Computed values

1. Pb3SnI2Br6 in C2/m: r2SCAN+rVV10 energy above hull 62 meV/atom, cohesive energy 2.91 eV/atom, density 5.37 g/cm³, formation energy with spin-orbit coupling -0.791 eV/atom
2. AuPuBr6 in C2/m: r2SCAN+rVV10 magnetic moment 0.0 μB per atom
3. CaCu<sub>3</sub>Mn<sub>2</sub>Ru<sub>2</sub>O<sub>12</sub> in C2/m: r2SCAN+U states at the Fermi level per eV per atom of its element (Ca 3d) 0.008, states at the Fermi level per eV per atom of its element (Cu 3d) 0.018, states at the Fermi level per eV per atom of its element (Mn 3d) 0.42, states at the Fermi level per eV per atom of its element (Ru 4d) 0.38, states at the Fermi level per eV per atom of its element (O 2p) 0.087
4. Ca<sub>2</sub>Sn<sub>2</sub>Bi in P4/mbm: r2SCAN+rVV10 reflectance (450 nm) 53 %, reflectance (550 nm) 58 %, reflectance (633 nm) 56 %, reflectance (650 nm) 56 %
5. Ac<sub>4</sub>O<sub>4</sub>Se<sub>3</sub> in Amm2: r2SCAN formation energy -3.1 eV per atom
6. ordered Sr<sub>0.8</sub>Ca<sub>0.2</sub>F<sub>2</sub> in I4/m: r2SCAN electron effective mass 0.54 electron masses
7. CaIn<sub>6</sub>Te<sub>10</sub> in C2: HSE06 computed least direct gap 1.70 eV, computed band gap with spin-orbit coupling 1.52 eV, computed least direct gap with spin-orbit coupling 1.52 eV
8. MgPdO3 in R3c: HSE06 computed band gap 2.1 eV
9. tetragonal dimolybdenum boride: r2SCAN wavelength (dip in reflectance) 440 nm, reflectance (dip in reflectance) 52 %
10. CaPtN in P4<sub>2</sub>/mmc: r2SCAN interband ε2 (0.5 eV) 33, interband ε2 (0.75 eV) 20, interband ε2 (1 eV) 8.6, interband ε2 (1.25 eV) 4.5, interband ε2 (1.5 eV) 3.3, interband ε2 (2 eV) 3.7
11. Hf<sub>2</sub>Ir<sub>3</sub>Sn<sub>2</sub> in R3m: r2SCAN mean Bader basin volume (Hf) 13.3 Å³, mean Bader basin volume (Ir) 22.6 Å³, mean Bader basin volume (Sn) 18.5 Å³
12. LaNi<sub>2</sub>Al in Pmmn: r2SCAN field gradient Vzz (La) -10.6 ×10²¹ V/m², field gradient's asymmetry (La) 0.23, quadrupole coupling size (La) 52.9 MHz, highest NQR line (La) 11.3 MHz, field gradient Vzz (Ni) 7.12 ×10²¹ V/m², field gradient's asymmetry (Ni) 0.25